First-principles data

PBEsol gives ordered PbSe0.5Te0.5 (space group Fd-3m) an energy relative to the ordered Imma structure of -14.06 meV per atom.